* [Zr(HPO$_4$)(H$_2$PO$_4$)(OH)(H$_2$O)$_4$] in water, pentagonal bipyramidal, singlet, ligand bound by 2 phosphoryl O, protonated at phosphoryl O ×3; ligand, in any protonation state: phosphate: ωB97M-V/SMD//B3LYP-D4 with no outer waters IAO-derived charge on the zirconium atom 1.76 e, IAO fragment charge of the H$_2$PO$_4$ ligand -0.63 e, IAO fragment charge of the HPO$_4$ ligand -1.43 e, IAO charge on the hydroxide ligand -0.37 e, average intrinsic atomic orbital (IAO) charge per coordinated water molecule 0.17 e, IAO charge on the most positive H 0.446 e
* aqueous [Zr(H2O)8]⁴⁺, square antiprismatic, singlet: ωB97M-V/SMD//B3LYP-D4 with no outer waters IAO-derived charge on the zirconium atom 1.92 e, average intrinsic atomic orbital (IAO) charge per coordinated water molecule 0.26 e, IAO charge on the most positive H 0.458 e
* [Zr(C$_5$H$_7$O$_2$)(OH)$_3$(H$_2$O)] in water, distorted octahedral, singlet, ligand bound by 2 carbonyl O; ligand, in any protonation state: acetylacetonate: ωB97M-V/SMD//B3LYP-D4 with no outer waters IAO-derived charge on the zirconium atom 1.70 e, intrinsic atomic orbital charge on the acetylacetonate ligand -0.43 e, IAO charge per coordinated OH group (avg.) -0.48 e, q$_{IAO}$(H2O ligand) 0.16 e, IAO charge on the most positive H 0.435 e
* [ZrCl$_5$(H$_2$O)]− in water, octahedral, singlet: ωB97M-V/SMD//B3LYP-D4 with no outer waters IAO-derived charge on the zirconium atom 1.20 e, mean q$_{IAO}$ per Cl ligand -0.48 e, q$_{IAO}$(H2O ligand) 0.20 e, IAO charge on the most positive H 0.445 e
* [Zr(CHO$_2$)(OH)$_3$(H$_2$O)$_2$] in water, distorted octahedral, singlet, ligand bound by 1 carboxyl O; ligand, in any protonation state: formate: ωB97M-V/SMD//B3LYP-D4 with no outer waters IAO-derived charge on the zirconium atom 1.72 e, IAO fragment charge of the CHO$_2$ ligand -0.61 e, average intrinsic atomic orbital (IAO) charge per coordinated water molecule 0.13 e, IAO charge per coordinated OH group (avg.) -0.46 e, IAO charge on the most positive H 0.437 e
* [ZrF$_2$(OH)$_2$(H$_2$O)$_2$] in water, distorted octahedral, singlet: ωB97M-V/SMD//B3LYP-D4 with no outer waters IAO-derived charge on the zirconium atom 1.79 e, mean q$_{IAO}$ per F ligand -0.61 e, average intrinsic atomic orbital (IAO) charge per coordinated water molecule 0.17 e, IAO charge per coordinated OH group (avg.) -0.45 e, IAO charge on the most positive H 0.438 e
* aqueous [ZrF$_6$]²⁻ ion, octahedral, singlet: ωB97M-V/SMD//B3LYP-D4 with no outer waters IAO-derived charge on the zirconium atom 1.86 e, mean q$_{IAO}$ per F ligand -0.64 e
* aqueous species Zr(C$_4$H$_4$O$_6$)(H$_2$O)$_6$²⁺, square antiprismatic, singlet, ligand bound by 1 alcohol O and 1 carboxyl O, protonated at alcohol O and carboxyl O; ligand, in any protonation state: L-tartrate: ωB97M-V/SMD//B3LYP-D4 with no outer waters IAO-derived charge on the zirconium atom 1.81 e, intrinsic atomic orbital charge on the L-tartrate ligand -0.99 e, average intrinsic atomic orbital (IAO) charge per coordinated water molecule 0.20 e, IAO charge on the most positive H 0.447 e